Calculated properties

Formula	Case	Theory	Remark	Result
amorphous InGaZnO₄ with a low mass density of 4.75 g cm⁻³	O atom (bonded to 1 In, 1 Ga and 1 Zn; 2.78 Å from the defect) at interstitial H (charge -1; as H on metal; nearest metals In at 1.8 Å, Ga at 2.8 Å, In at 3.1 Å, In at 3.1 Å and Zn at 3.2 Å)	LAK on r2SCAN geometries	such values missed their lab check; a learned potential made the glass; usually not the lowest form at this charge	quadrupole coupling C_Q of ¹⁷O 4.89 MHz
a-InZnO (In:Zn = 1:1)	O atom (bonded to 2 In and 2 Zn at 2.06 to 2.27 Å), pristine, quenched model 3	r2SCAN	such values missed their lab check; a learned potential made the glass	quadrupole coupling C_Q of ¹⁷O 1.53 MHz; field-gradient asymmetry η 0.62
a-InZnO (In:Zn = 1:3)	O atom (bonded to 1 In and 3 Zn; 3.58 Å from the defect) at an O vacancy (charge +2; the missing O was bonded to 4 Zn; nearest metals Zn at 2.4 Å, Zn at 2.5 Å, Zn at 2.5 Å, Zn at 2.6 Å and Zn at 2.8 Å)	HSE06 on r2SCAN geometries	such values missed their lab check; a learned potential made the glass	quadrupole coupling C_Q of ¹⁷O 3.14 MHz
a-InGaO (In:Ga = 3:1)	O atom (bonded to 2 In and 1 Ga at 1.81 to 2.24 Å), pristine, quenched model 2	r2SCAN with semicore states	such values missed their lab check; a learned potential made the glass	quadrupole coupling C_Q of ¹⁷O 3.97 MHz
amorphous phase of In-Ga-Zn-O with 1:3:2 cation stoichiometry	O atom (bonded to 1 In and 3 Ga; to 3 Ga without the defect; 2.45 Å from the defect) at an O vacancy holding one H (charge -1; as H on metal; the missing O was bonded to 2 In and 1 Ga; nearest metals Ga at 1.8 Å, In at 1.8 Å, In at 2.0 Å, Ga at 3.2 Å and Ga at 3.2 Å)	HSE06 on r2SCAN geometries	such values missed their lab check; a learned potential made the glass; it may ionize in a larger cell; metals trap two of the electrons, and in HSE06 such forms are almost never as stable as charge +1	quadrupole coupling C_Q of ¹⁷O 3.67 MHz
a-InGaO (In:Ga = 2:1)	O atom (bonded to 2 In and 1 Ga; 3.17 Å from the defect) at an O vacancy holding one H (charge +1; as H on metal; the missing O was bonded to 2 In and 1 Ga; nearest metals Ga at 1.9 Å, In at 2.0 Å, In at 2.1 Å, Ga at 3.4 Å and In at 3.6 Å)	HSE06 on r2SCAN geometries	such values missed their lab check; a learned potential made the glass	quadrupole coupling C_Q of ¹⁷O 4.20 MHz
amorphous phase of In-Ga-Zn-O with 4:1:1 cation stoichiometry	O atom (bonded to 2 In and 1 Ga at 1.83 to 2.17 Å), pristine, quenched model 4	r2SCAN with semicore states	such values missed their lab check; a learned potential made the glass	quadrupole coupling C_Q of ¹⁷O 4.78 MHz
amorphous phase of In-Ga-Zn-O with 5:1:3 cation stoichiometry	O atom (bonded to 4 In; 2.93 Å from the defect) at an O vacancy holding two H (charge 0; as two H on metals; the missing O was bonded to 3 In and 1 Zn; nearest metals In at 1.9 Å, In at 2.5 Å, In at 2.5 Å, Zn at 2.6 Å and In at 3.6 Å)	r2SCAN	such values missed their lab check; a learned potential made the glass	quadrupole coupling C_Q of ¹⁷O -1.76 MHz; field-gradient asymmetry η 0.82
amorphous In-Ga-Zn oxide (In:Ga:Zn = 3:1:2)	O atom (bonded to 2 In and 2 Zn; 3.07 Å from the defect) at an O vacancy (charge 0; the missing O was bonded to 2 In, 1 Ga and 1 Zn; nearest metals Ga at 1.5 Å, In at 1.9 Å, Zn at 2.0 Å, In at 2.6 Å and Ga at 3.0 Å)	HSE06 on r2SCAN geometries	such values missed their lab check; a learned potential made the glass	quadrupole coupling C_Q of ¹⁷O 2.25 MHz
amorphous Ga2O3	O atom (bonded to 3 Ga; 2.72 Å from the defect) at an O vacancy (charge +2; the missing O was bonded to 4 Ga; nearest metals Ga at 2.1 Å, Ga at 2.2 Å, Ga at 2.3 Å, Ga at 2.4 Å and Ga at 3.3 Å)	HSE06 on r2SCAN geometries	such values missed their lab check; a learned potential made the glass; the sign means little, as η is near 1	quadrupole coupling C_Q of ¹⁷O -4.16 MHz
amorphous In-Zn oxide (In:Zn = 2:1)	O atom (bonded to 3 In and 1 Zn; 3.31 Å from the defect) at an O vacancy (charge 0; the missing O was bonded to 3 In and 1 Zn; nearest metals In at 1.7 Å, Zn at 1.8 Å, In at 2.2 Å, In at 3.0 Å and In at 3.3 Å)	LAK on r2SCAN geometries	such values missed their lab check; a learned potential made the glass; it may ionize in a larger cell	quadrupole coupling C_Q of ¹⁷O 3.89 MHz
amorphous phase of In-Ga-Zn-O with 4:2:3 cation stoichiometry	O atom (bonded to 2 In and 1 Ga; 3.37 Å from the defect) at an O vacancy (charge +2; the missing O was bonded to 2 In, 1 Ga and 1 Zn; nearest metals Ga at 2.0 Å, In at 2.1 Å, In at 2.5 Å, Zn at 2.6 Å and Zn at 3.2 Å)	LAK on r2SCAN geometries	such values missed their lab check; a learned potential made the glass	quadrupole coupling C_Q of ¹⁷O 3.44 MHz
amorphous phase of In-Ga-Zn-O with 2:2:1 cation stoichiometry	O atom (bonded to 3 Ga at 1.87 to 1.91 Å), pristine, quenched model 8	HSE06 on r2SCAN geometries	such values missed their lab check; a learned potential made the glass	quadrupole coupling C_Q of ¹⁷O 5.49 MHz
amorphous phase of In-Ga-Zn-O with 1:1:2 cation stoichiometry	O atom (bonded to 4 In; 3.52 Å from the defect) at an O vacancy holding two H (charge +2; as one H on metal and a hydroxyl; the missing O was bonded to 2 In and 2 Zn; nearest metals Zn at 1.8 Å, In at 2.1 Å, In at 2.4 Å, Zn at 3.0 Å and Ga at 3.4 Å)	LAK on r2SCAN geometries	such values missed their lab check; a learned potential made the glass	quadrupole coupling C_Q of ¹⁷O -1.78 MHz
amorphous phase of In-Ga-Zn-O with 1:4:1 cation stoichiometry	O atom (bonded to 2 Ga and 1 Zn; 2.96 Å from the defect) at an O vacancy holding two H (charge +2; as one H on metal and a hydroxyl; the missing O was bonded to 1 In and 2 Ga; nearest metals Ga at 1.6 Å, Ga at 2.0 Å, In at 2.6 Å, Ga at 3.2 Å and Ga at 3.3 Å)	HSE06 on r2SCAN geometries	such values missed their lab check; a learned potential made the glass	quadrupole coupling C_Q of ¹⁷O -4.85 MHz
amorphous phase of In-Ga-Zn-O with 3:1:1 cation stoichiometry	O atom (bonded to 3 In and 1 Zn; 3.17 Å from the defect) at an O vacancy holding one H (charge -1; as H on metal; the missing O was bonded to 3 In and 1 Ga; nearest metals Ga at 1.7 Å, In at 2.4 Å, In at 2.6 Å, In at 2.9 Å and In at 3.4 Å)	r2SCAN	such values missed their lab check; a learned potential made the glass; it may ionize in a larger cell; metals trap two of the electrons, and in HSE06 such forms are almost never as stable as charge +1; includes a lasting rearrangement of the glass	quadrupole coupling C_Q of ¹⁷O 1.43 MHz; field-gradient asymmetry η 0.39